Simulation summary

Compound  Symmetry  System  Method  Remark  Result
4H-SiC  P63mc  Ti on Si's site next to interstitial C, 4H polytype, charge 0, on the Si site with 4 C at 1.88 to 1.89 Å and the C site with 4 Si at 1.89 Å, atom: Ti with 6 C at 2.01 to 2.80 Å, part of the defect  DFT (r2SCAN)  -  ground-state Bader charge of Ti 1.71 e
α-cristobalite SiO2(101) with a surface NH2 density of 4.9 nm⁻²  -  band of the antisymmetric N-H stretch of NH2 bonded to Si (2 modes per cell) at the reacting site after the step N-H* + HfCl4 → N-HfCl3* + HCl, 1.6 nm² surface cell  HSE06-D3(BJ)  not checked against measurements; one of several forms of this termination; the product may have lower forms  per-cell infrared absorption intensity for light polarized normal to the surface 5.1 km/mol
bare ruthenium (0001) substrate  -  band of the antisymmetric N-C stretch of CH3 bonded to N (mixed with the rock of CH3 bonded to N; the 2nd highest in wavenumber of 3 such; one mode per cell) at the reacting site after the step Ti(NMe2)4 → Ti(NMe2)3* + NMe2*, 1.0 nm² surface cell  rev-vdW-DF2  the product may have lower forms  avg. bond length (stretching bonds) 1.469 angstrom
reaction tmeda* → CH3N(CH2)CH2CH2N(CH3)CH3* + H* on Al-terminated NiAl(100)  -  tmeda: tetramethylethylenediamine  RPBE//rev-vdW-DF2  -  E_a from the adsorbed reactant 1.35 eV; E_TS − E(gas-phase reactant) 1.18 eV
cubic Si  Fd-3m  interstitial chlorine atom at a 90° Shockley partial dislocation, Burgers vector 1/6⟨112⟩, line along ⟨110⟩, glide plane (111), core structure: glide set, with the single-period reconstruction, one defect per 15.4 Å of line  DFT (r2SCAN)  not checked against measurements  core-site defect level (+1/-1) above bulk E_v 0.54 eV; (+1/0) transition level above the bulk valence band maximum for the defect in bulk material 0.74 eV
pristine monoclinic HfO2(-111)  -  O atom (bonded to C; one of 3 alike) of intact adsorbed dicobalt hexacarbonyl tert-butylacetylene, θ = 0.76 nm⁻²  r²SCAN ΔSCF on r²SCAN+rVV10 geometries  not checked against measurements; at best metastable, as a reacted form is lower; less sure, as electrons probably drifted into a level that the hole pulls down  core-level O 1s binding-energy shift (relative to O bonded to C in gaseous CCTBA) -1.27 eV; final-state (screening) part of the O 1s shift (relative to O bonded to C in gaseous CCTBA) -1.14 eV
the reaction N2H4* → 2 NH2* on Ir(111) precovered with 2.9 PF3 per nm²  -  1.03 nm² cell  r²SCAN+rVV10//rev-vdW-DF2  not checked against measurements  surface reaction energy ΔE, each adsorbate in its own cell -1.12 eV
Ruddlesden-Popper form of Ba2ZrO4  -  P42/ncm film, (001) orientation, biaxial strain of 0%, a ≤ b along the ideal Ruddlesden-Popper axes  DFT (PBEsol)  the same calculation in r2SCAN+rVV10 missed its lab check; functionals give different space groups; r2SCAN+rVV10 missed a lab check of how strain shifts anatase's soft mode  relative weight of the soft mode in the phonon part of the permittivity (E ∥ a) 0.66; Δε_soft/ε_ion along b 0.66